Simulation summary

## reaction Ru(acac)2(CO)2* → Ru(CH3C(O)CHC(CH2)O)(acac)(CO)2* + H* on Ru(0001) precovered with 1.3 acac per nm², 1.59 nm² cell, acac: acetylacetonate
harmonic transition-state theory on optB88-vdW//rev-vdW-DF2 results
remark: the same calculation in rev-vdW-DF2 missed its lab check on clean surfaces' barriers; the barrier may be too high, as the path starts above the reactants' lowest state; may be too fast, as any rise to the separated fragments isn't counted
log₁₀ of the forward rate constant kf (s⁻¹) at 200 °C: 8.1
log₁₀ of the forward rate constant kf (s⁻¹) at 300 °C: 9.0
log₁₀ of the forward rate constant kf (s⁻¹) at 400 °C: 9.7